| Formula | System | Functional | Remark | Result |
|---|---|---|---|---|
| hydroxyl-terminated wurtzite ZnO(0001) with bridging OH at a surface density of 5.6 nm⁻² | surface O atom (bonded to H and Zn; accepting an H bond from O; 0.7 Å above the adsorbate-free surface's top heavy atom) beside reacted H2O2 (split into HO2 (on Zn) and H (on O)), adsorbate coverage of 0.92 per nm² | r2SCAN on r2SCAN+rVV10 geometries | the slab has an unscreened polarization field; other products may be lower | ground-state q_Bader(O) -1.26 e; atoms-in-molecules (AIM) charge on O with the core vacancy present and its charge counted -0.78 e |
| bare hexagonal La2O3(0001) | surface O atom (bonded to O and 4 La; 2.3 Å below the adsorbate-free surface's top heavy atom) beside reacted XeF2 (split into Xe (on La) and 2 × F (on La)), coverage 0.83 per nm² | r2SCAN on r2SCAN+rVV10 geometries | other products may be lower; a little less sure, as it converged slowly | atoms-in-molecules (AIM) charge on O with the core vacancy present and its charge counted -0.43 e |
| amorphous HfO2 with 6.7 OH per nm² | surface O atom (bonded to 2 Hf, and to Hf of the adsorbate; 1.4 Å below the adsorbate-free surface's top heavy atom) beside the adsorbed product of the step O-Hf(NEtMe)3* + H2O → O-Hf(NEtMe)2(OH)* + HNEtMe (earlier: Hf(NEtMe)4 binds at O-H and loses NEtMe as HNEtMe), coverage 0.84 per nm² | r2SCAN on r2SCAN+rVV10 geometries | one small patch, and a learned potential made the glass; the product may have lower forms | ground-state q_Bader(O) -1.31 e; atoms-in-molecules (AIM) charge on O with the core vacancy present and its charge counted -0.79 e |
| amorphous SiO₂ bearing 4.1 fluorine atoms per square nanometer | O atom (bonded to H and P; donating an H bond to O) of intact adsorbed BuPO3H2, adsorbate coverage of 0.69 per nm² | r2SCAN on r2SCAN+rVV10 geometries | one small patch, and a learned potential made the glass; the surface is metastable, as it has a lower form | ground-state q_Bader(O) -1.45 e; atoms-in-molecules (AIM) charge on O with the core vacancy present and its charge counted -0.85 e; Bader electrons gained by the adsorbate upon core-hole creation (overestimates the charge transfer) 0.12 |
| bare β-Si3N4(0001) | O atom (bonded to H and C; donating an H bond to N) of intact adsorbed HCOOH, coverage 0.67 per nm² | r2SCAN on r2SCAN+rVV10 geometries | the surface is metastable, as it has a lower form; at best metastable, as a reacted form is lower | ground-state q_Bader(O) -1.22 e; atoms-in-molecules (AIM) charge on O with the core vacancy present and its charge counted -0.73 e; Bader electrons gained by the adsorbate upon core-hole creation (overestimates the charge transfer) 0.31 |
| bare, unpassivated (11̄02) surface of the α polymorph of Al₂O₃ | O atom (bonded to H and C, and to Al of the surface; donating an H bond to O) of intact adsorbed EtOH, adsorbate coverage of 0.82 per nm² | r2SCAN on r2SCAN+rVV10 geometries | - | ground-state q_Bader(O) -1.34 e; atoms-in-molecules (AIM) charge on O with the core vacancy present and its charge counted -0.80 e; Bader electrons gained by the adsorbate upon core-hole creation (overestimates the charge transfer) 0.18 |